DFT (r2SCAN) predicts that hydrogen interstitial defect in amorphous In-W-Zn oxide of metal composition In:W:Zn = 3:1:2 (Fermi level at the conduction band minimum, against ½H2) (remark: a learned potential made the glass; not checked against measurements; single trapped electrons weren't searched, and may be lower in hybrids) has a sample-to-sample standard deviation of the lowest-energy-site formation energy, charge state +1 of 0.19 eV and a standard deviation σ over samples of the formation energy E_f(q = -1) at each sample's most stable site, with q = -1 limited to hydride geometries of 0.20 eV.